First-principles data

compound & case & functional & remark & result \\
\hline
CH2CHCH2* on CO-precovered Ir(211), 7.3 CO nm⁻² & supercell area of 1.09 nm² & rev-vdW-DF2 & this method missed its lab check on clean surfaces; the layer rearranges into a higher form than its reference, and a lower one may exist; the layer has a lower arrangement that the search missed & ΔEf [CH4(g)/H2(g) reference] 1.61 eV; adsorption energy difference from the bare surface (positive if weaker) 0.82 eV \\
As-on-In defect near the interface of HfO2 on an In-terminated InAs(001) substrate & 6.7 Å into the InAs from interface 2, the lower cation-terminated (001) face of InAs against HfO2, at a site bonded to 4 As, Fermi level at the VBM of InAs, against grey As and tetragonal In & r²SCAN & one site in one model; not checked against measurements & E_form(q = +2) 1.70 eV; E_form(q = +1) 1.76 eV; E_form(q = 0) 2.12 eV \\
Ta(CH3O)5(NH) adsorbed on N-terminated ε-TaN(10-11) & - & RPBE//rev-vdW-DF2 & the same calculation in rev-vdW-DF2 missed its lab check & reaction energy of formation from solid tantalum and the gases CH4, H2O, NH3 and H2 1.12 eV \\
missing Ga atom near the Al2O3/Ga-terminated GaAs(001) interface & 3.2 Å into the GaAs from interface 1, the upper cation-terminated (001) face of GaAs against Al2O3, at a site bonded to 4 As, Fermi level at the VBM of GaAs, against α-Ga & HISS & one site in one model; includes a wider rearrangement of the stack; a hybrid's energy for a metal is a doubtful reference; not checked against measurements & E_form(q = -1) 4.03 eV \\
CH2OH adsorbed on Ru(0001) precovered with 1.3 cod per nm² & 1.59 nm² cell, cod: 1,5-cyclooctadiene & optB88-vdW//rev-vdW-DF2 & the same calculation in rev-vdW-DF2 missed its lab check on clean surfaces & ΔE_form with CH4, H2O and H2 gases as the energy reference 1.00 eV \\
SiH3 adsorbed on Co/Si-terminated CoSi(100) precovered with 1.9 (Cp) per nm² & 1.56 nm² cell & RPBE//rev-vdW-DF2 & the same calculation in rev-vdW-DF2 missed its lab check on clean surfaces & ΔEf [SiH4(g)/H2(g) reference] -0.67 eV \\
near-interface V_Si in the HfO2/SiO2/Si(110) gate stack & interface 1, upper Si (110) face/SiO2, 2.8 Å on the Si side, 4 Si coordination at the site, EF = EV of Si, vs. Si & r²SCAN & one site in one model; includes a wider rearrangement of the stack; not converged with the cell's size; not checked against measurements & E_form(q = +2) 2.93 eV \\
atomic H adsorbed on Al-terminated γ-TiAl(110) precovered with 17.5 Al per nm² & supercell area of 1.37 nm² & optB88-vdW//rev-vdW-DF2 & the same calculation in rev-vdW-DF2 missed its lab check on clean surfaces & ΔE_form, H2(g) reference -0.09 eV; adsorption energy difference from the bare surface (positive if weaker) 0.46 eV \\
a Ge vacancy near the interface of SiO2 on Si0.5Ge0.5(001) strained to Si & 9.1 Å into the Si0.5Ge0.5 from interface 2, at a site bonded to 2 Ge + 2 Si, Fermi level at the VBM of Si0.5Ge0.5, against Ge & r²SCAN & one site in one model; a nearby site is lower; a lower state of another sort isn't counted; not converged with the cell's size; not checked against measurements & E_form(q = -2) 3.56 eV \\
an Al vacancy near the interface of Al2O3 on Al0.25Ga0.75N(0001) & 6.0 Å into the Al0.25Ga0.75N from interface 1, the Ga face, (0001), of Al0.25Ga0.75N against Al2O3, at a site bonded to 4 N, Fermi level at the VBM of Al0.25Ga0.75N, against fcc Al & r²SCAN & one site in one model; the defect moves or rebonds away from this site; not checked against measurements & E_form(q = +4) 8.72 eV; E_form(q = +3) 8.37 eV; E_form(q = +2) 8.90 eV \\
H(ads) on Rh(111) carrying 1.3 preadsorbed hfac ligands per square nanometre & 1.57 nm² cell, hfac: hexafluoroacetylacetonate & optB88-vdW//rev-vdW-DF2 & the same calculation in rev-vdW-DF2 missed its lab check on clean surfaces & ΔE_form, H2(g) reference -0.44 eV \\
CH3CCH2 adsorbed on the Al-terminated NiAl(100) surface & - & RPBE//rev-vdW-DF2 & the same calculation in rev-vdW-DF2 missed its lab check & ΔEf [CH4(g)/H2(g) reference] 2.71 eV \\
Si on C's site near the interface of SiO2 on 4H-SiC(1-100) & 5.6 Å into the 4H-SiC from interface 1, at a site bonded to 4 Si, Fermi level at the VBM of 4H-SiC, against Si and graphite & r²SCAN & one site in one model; not checked against measurements & E_form(q = +2) 4.62 eV; E_form(q = +1) 4.49 eV; E_form(q = 0) 4.66 eV \\
H interstitial defect in the vicinity of the orthorhombic HfO2(100)/a-SiO2 interface & 6.1 Å into the orthorhombic HfO2 from interface 2, bonded to 1 O at charge +1, bonded to 2 Hf at charge -1, Fermi level at the VBM of orthorhombic HfO2, against H2 molecules & HISS & one site in one model; the H stays a proton, with its electrons on the stack's own atoms; not checked against measurements & E_form(q = 0) 2.97 eV \\
fluorine substituting for oxygen in amorphous gallium zinc oxide with Ga:Zn = 2:1 & O site, d(O–Ga) = 1.81, 1.88 Å and d(O–Zn) = 1.99 Å in the pristine structure, EF = E_CBM, chemical potentials from ½F2 and ½O2 & HSE06 & a learned potential made the glass; not checked against measurements; one site in one model; includes a lasting rearrangement of the glass & E_form, charge state +1 0.01 eV \\
fluorine substituting for oxygen in amorphous indium zinc oxide with In:Zn = 1:2 & n-type limit (EF at the CBM), ½F2 and ½O2 reservoirs, O site with pre-defect bonds Zn–O 1.92, 1.99, 2.08 Å and In–O 2.10 Å & HSE06 (relaxed in HSE06) & a learned potential made the glass; not checked against measurements; one site in one model & E_form, charge state +1 -1.27 eV \\